Computed values

Q: What does r²SCAN give for tetragonal W6PtRh [No. 123] (at 3 GPa)?
A: The unit-cell edge length a is 3.949 Å, the c-axis lattice parameter is 7.897 Å, the calculated density is 18.89 g/cc, the mean distance to the closest neighbouring atom is 2.785 Å, the shortest center-to-vertex distance in the Pt coordination polyhedron is 2.793 Å and the longest Pt–neighbour distance in the first coordination sphere is 2.802 Å.